When ZrSi5C6 [R3] is calculated with GFN1-xTB (tight binding), the calculated smallest direct gap is 1.400 eV.
When BeZn3STe3 [R3m] is calculated with r2SCAN+D3(BJ)-ATM, the formation energy is -0.60 eV per atom.
We ran HISS on Sc2IrAg [Fm-3m] (on the lattice of Sc2IrCu) and found that its density of states within about 0.2 eV of the Fermi level is 0.350 states/eV per atom and its mean Fermi velocity is 6.849 10⁵ m/s.
When NbSi [Cmcm] (on the lattice of ZrSi) is calculated with DFT-r2SCAN, the mean distance to the nearest neighbour is 2.606 Å and the mean distance from the Nb site to its 7 nearest neighbours is 2.775 Å.
We ran DFT-r2SCAN on InAl3Sb4 [I-42m] (+2% biaxial strain in the (100) plane, other dimensions held) (remark: without LO-TO splitting) and found that its highest zone-center phonon is 313 cm⁻¹.
We ran r2SCAN+D3(BJ) on Ba2OsBiO6 [R-3] (+1.5% uniaxial strain along [1-100], other dimensions held) (remark: not the ground state) and found that its magnetic moment is 0.30 μB per atom.
When α-quartz SiO2 (-2% biaxial strain in the (0001) plane) is calculated with DD-PBE0, the calculated band gap is 10.40 eV. Measurements on unstrained SiO2 (quartz, P3121) find a band gap of 9.0 eV (approximate).
When Na2CdI4 [Cmmm] is calculated with MACE-MPA-0 (machine-learned potential), the shear modulus (Hill average) is 5.86 GPa, the Young's modulus (Hill average) is 14.82 GPa, the Poisson's ratio (Hill average) is 0.264, the longitudinal speed of sound in a polycrystal is 2.112 km/s, the transverse speed of sound in a polycrystal is 1.196 km/s and the elastic Debye temperature is 117.2 K.